Simulation summary

formula; system; theory; length of the new Si-Si bond in the product [Å]
H-covered Si(111); "reaction SiHCl3(g) + H* → SiHCl2* + HCl(g) (exchange with a surface group; the two bonds swap partners) at a surface Si atom, 1.15 nm² cell"; r2SCAN+rVV10; 2.34